Calculated properties

PBEsol on HSE06 geometries run on wurtzite gallium mononitride, pair made of Si incorporated on the Ga sublattice and Cd incorporated on the Ga sublattice (Si_Ga–Cd_Ga), charge +1, spin 1/2, about C1 symmetry, nucleus: Ga with 4 N at 1.93 to 1.95 Å, 1.95 Å from the atom with the most spin, the higher in isotropic coupling's size of 2 such (remark: the isotropic part lacks core polarization) finished: Fermi contact term for ⁶⁹Ga = -44.9 MHz, ⁶⁹Ga anisotropic hyperfine parameter b (A∥ = a + 2b) = 1.89 MHz